Within HSE06 hybrid DFT, CsInBr3 [Fm-3m] (on the lattice of CsInCl3) (remark: doubtful: the result may owe much to the strain of another method's geometry) is found to have a calculated bandgap energy of 0.00 eV.
Within r2SCAN meta-GGA, tetragonal cadmium orthosilicate [I-42d, no. 122] (on the lattice of Zn2SiO4) is found to have a calculated bandgap energy of 2.30 eV.
Within HSEsol+SOC, trigonal Ba3O9Sc2Zr [P-3m1, no. 164] (+4.5% biaxial strain in the (11-20) plane) is found to have a calculated bandgap energy of 0.00 eV.
tetragonal CdMg2O4Zn [I-4, no. 82] was studied in HSE06 hybrid DFT, where its calculated bandgap energy equals 3.13 eV.